Calculated properties

Compound, Space group, Case, Method, Result
delta-AuSn, P63/mmc, -, DFT (PBEsol), "density of states within about 0.2 eV of the Fermi level 0.321 states/eV per atom; mean Fermi velocity 11.41 10⁵ m/s; Drude plasma energy (mean over directions) 7.367 eV; Drude plasma energy (in the basal plane) 7.586 eV; Drude plasma energy (along c) 6.908 eV; resistivity times mean free path, ρλ (mean over directions) 10.91 10⁻¹⁶ Ω m²"
Al2 Mo3 W3, R32, -, DFT-LDA, density of states within about 0.2 eV of the Fermi level 0.431 states/eV per atom
As1 P1 Rh3, I2₁2₁2₁, -, rev-vdW-DF2, density of states within about 0.2 eV of the Fermi level 0.517 states/eV per atom
Al1 Cu1 Mo1 Ni1, F4̄3m, in the TiNiCuAl lattice, AM05+SOC, "density of states within about 0.2 eV of the Fermi level 1.269 states/eV per atom; largest spin moment on one atom 0.349 μB; largest orbital moment on one atom, in size 0.012 μB"